Relaxed structures from a DFT study of the reaction Mo((CH3)3CN)2Cl2* + Si* → Mo((CH3)3CN)2Cl* + SiCl* on Mo(110) precovered with 11.4 Si per nm²

They can include metastable forms and reference structures, such as a clean host or a free molecule. Learned potentials proposed many of the starting structures, and made any amorphous part.

A slab (Mo100Si20), relaxed in rev-vdW-DF2 with the first 50 atoms held:
120
Lattice="13.6343 0 0 -4.5448 12.8545 0 0 0 27.5" pbc="T T F"
Mo 0 0 6
Mo 2.727 0 6
Mo 5.454 0 6
Mo 8.181 0 6
Mo 10.907 0 6
Mo -0.909 2.571 6
Mo 1.818 2.571 6
Mo 4.545 2.571 6
Mo 7.272 2.571 6
Mo 9.998 2.571 6
Mo -1.818 5.142 6
Mo 0.909 5.142 6
Mo 3.636 5.142 6
Mo 6.363 5.142 6
Mo 9.089 5.142 6
Mo -2.727 7.713 6
Mo 0 7.713 6
Mo 2.727 7.713 6
Mo 5.454 7.713 6
Mo 8.181 7.713 6
Mo -3.636 10.284 6
Mo -0.909 10.284 6
Mo 1.818 10.284 6
Mo 4.545 10.284 6
Mo 7.272 10.284 6
Mo 0.909 1.286 8.226
Mo 3.636 1.286 8.226
Mo 6.363 1.286 8.226
Mo 9.089 1.286 8.226
Mo 11.816 1.286 8.226
Mo 0 3.856 8.226
Mo 2.727 3.856 8.226
Mo 5.454 3.856 8.226
Mo 8.181 3.856 8.226
Mo 10.907 3.856 8.226
Mo -0.909 6.427 8.226
Mo 1.818 6.427 8.226
Mo 4.545 6.427 8.226
Mo 7.272 6.427 8.226
Mo 9.999 6.427 8.226
Mo -1.818 8.998 8.226
Mo 0.909 8.998 8.226
Mo 3.636 8.998 8.226
Mo 6.363 8.998 8.226
Mo 9.089 8.998 8.226
Mo -2.727 11.569 8.226
Mo 0 11.569 8.226
Mo 2.727 11.569 8.226
Mo 5.454 11.569 8.226
Mo 8.181 11.569 8.226
Mo 4.54 2.55 10.449
Mo 9.999 2.546 10.45
Mo 12.724 2.548 10.445
Mo -1.811 5.145 10.432
Mo 0.915 5.146 10.432
Mo 3.637 5.137 10.431
Mo 6.366 5.148 10.436
Mo 9.091 5.135 10.427
Mo -0.006 7.71 10.432
Mo 2.725 7.72 10.427
Mo 5.45 7.707 10.437
Mo 8.179 7.717 10.431
Mo 10.901 7.709 10.432
Mo -0.907 10.306 10.445
Mo 1.817 10.308 10.45
Mo 7.276 10.305 10.449
Mo 0.001 0.004 10.457
Mo 5.457 0.006 10.459
Mo 8.181 0 10.465
Mo 1.821 2.555 10.455
Mo 7.275 2.554 10.461
Mo -3.639 10.3 10.455
Mo 4.542 10.3 10.461
Mo 6.36 12.849 10.459
Mo -1.819 12.851 10.457
Mo 0.035 3.865 12.602
Mo 2.764 3.892 12.647
Mo 5.485 3.865 12.613
Mo 8.218 3.883 12.627
Mo 10.955 3.876 12.623
Mo 1.822 6.44 12.642
Mo 9.994 6.414 12.642
Mo -1.853 8.99 12.602
Mo 0.861 8.979 12.623
Mo 3.598 8.972 12.627
Mo 6.331 8.989 12.613
Mo 9.053 8.962 12.647
Mo 0.882 1.268 12.664
Mo 3.598 1.267 12.665
Mo 6.334 1.271 12.682
Mo 9.064 1.271 12.668
Mo 11.785 1.266 12.669
Mo -0.909 6.427 12.681
Mo 4.536 6.427 12.665
Mo 7.28 6.428 12.665
Mo -2.701 11.585 12.665
Mo 0.032 11.589 12.669
Mo 2.753 11.584 12.667
Mo 5.483 11.583 12.682
Mo 8.218 11.587 12.665
Si 10.095 2.471 14.645
Si 1.722 10.386 14.645
Si -0.732 2.363 14.659
Si 1.947 2.434 14.655
Si 4.633 2.438 14.653
Si 7.453 2.422 14.665
Si 1.491 4.944 14.744
Si 6.943 4.872 14.719
Si 10.329 7.91 14.743
Si 4.872 7.983 14.72
Si 4.365 10.433 14.665
Si 7.183 10.416 14.654
Si 9.869 10.42 14.656
Si -1.084 10.49 14.659
Si -1.025 4.794 14.816
Si -0.787 8.059 14.816
Si 4.463 4.871 14.864
Si 10.097 4.941 14.865
Si 1.728 7.915 14.864
Si 7.353 7.982 14.863
